Q: What does r2SCAN give for Nb6FeNi (I4/mmm)?
A: The average Bader volume per Nb atom is 16.6 Å³, the average Bader volume per Fe atom is 15.3 Å³ and the average Bader volume per Ni atom is 15.7 Å³.